Task: estimate the r2SCAN+SOC result for the (100) surface of Cs2MgBr4 (space group I4/mmm) (13.4 Å film) (remark: doubtful: it includes the strain energy of another functional's geometry).
Answer: surface energy γ 0.2 J m⁻²